Simulation summary

With PBEsol on HSE06 bands + SOC, we obtain for BaGaPO [P3m1] an electron mobility at 300 K (mean over directions) of 104.5 cm²/(V s), an electron mobility at 300 K (in the basal plane) of 133.6 cm²/(V s), an electron mobility at 300 K (along c) of 46.26 cm²/(V s), a hole mobility at 300 K (mean over directions) of 58.93 cm²/(V s), a hole mobility at 300 K (in the basal plane) of 81.07 cm²/(V s) and a hole mobility at 300 K (along c) of 14.64 cm²/(V s).
With TM, we obtain for Nb₄B₂SnAs [P-6m2] (remark: doubtful: it includes the strain energy of another functional's geometry) an energy of formation of -0.68 eV/atom.